Simulation summary

Formula  Space group  System  expt.  Functional  Remark  Result
Sc2TiZnN  P4/mmm  -  -  r2SCAN+D3(BJ)  -  atomic volume 15 Å³ per atom
LaYGaAl  F-43m  -  -  DFT-PBEsol  -  second-order elastic constant C44 60.43 GPa; direction-averaged Drude plasma frequency 3.722 eV; bulk resistivity × MFP, directional mean 22.20 10⁻¹⁶ Ω m²; Poisson's ratio (Voigt–Reuss–Hill average) 0.249; longitudinal sound speed in the polycrystalline material 4.503 km/s; transverse elastic wave velocity in the polycrystal 2.603 km/s
In4NPAs2  I-4, tetragonal  -  -  DFT-r2SCAN  -  enthalpy of formation -0.2 eV/atom
Fr2Ga2Sb2O  C2/m, monoclinic  -  -  DFT-HSE06  without LO-TO splitting  highest-frequency Γ mode without LO–TO splitting 648 cm-1
Zr3TaSi4  Pm  -  -  DFT (LDA)  -  enthalpy of formation -0.9 eV/atom
HgGa2PbBr4  C2/m, monoclinic  -  -  HISS+SOC  -  calculated bandgap 2.2 eV
LaHfAs  P4/nmm  -  -  DFT-r2SCAN  -  calculated bandgap 0.0 eV
F  I4/m, tetragonal  P = 1 GPa  F2 (solid) at ambient pressure: density = 1.9 g/cm³  r2SCAN+D3(BJ)  doubtful  unit-cell parameter a 8.783 Å; unit cell dimension c 2.908 Å; density ρ 2.251 g/cm3; mean nearest-neighbour (NN) spacing 1.400 Å; smallest first-neighbour distance of fluorine 1.400 Å; maximum first-shell bond length around fluorine 1.400 Å
Cu2CdGeSe3S  P1, triclinic  -  -  DFT-r2SCAN  -  enthalpy of formation -0.4 eV/atom
Si5Ge  P21, monoclinic  -  -  DFT-r2SCAN  -  density ρ 3.148 g/cm3; mean nearest-neighbour (NN) spacing 2.384 Å; unit-cell parameter a 5.720 Å; unit cell dimension b 5.720 Å; unit cell dimension c 6.871 Å; angle β between the conventional lattice vectors a and c 90.40 °
Ca2MgS3  P-3m1  -  -  DFT-r2SCAN  -  enthalpy of formation -2.2 eV/atom
FrInO2  I-42d  -  -  PET-MAD-S 1.6+D3(BJ) (machine-learned potential)  without LO-TO splitting  highest-frequency Γ mode without LO–TO splitting 666 cm-1
Co6Zn3Si2Ge  Cmmm, orthorhombic  (001) in-plane biaxial strain of -1%  -  DFT-r2SCAN  -  unit-cell parameter a 3.873 Å; unit cell dimension b 11.64 Å; unit cell dimension c 5.859 Å; density ρ 8.532 g/cm3; mean nearest-neighbour (NN) spacing 2.371 Å; smallest first-neighbour distance of cobalt 2.314 Å
ThOHI  R-3m, rhombohedral  -  -  vdW-DF2  without LO-TO splitting  highest-frequency Γ mode without LO–TO splitting 1127 cm-1
HfRuVSi2  I-4m2  -  -  DFT (LDA)  -  calculated bandgap 0.0 eV
W2TiSi2C5  R3m, rhombohedral  -  -  optB86b-vdW  -  DOS near EF (about ±0.2 eV) 0.367 states/eV per atom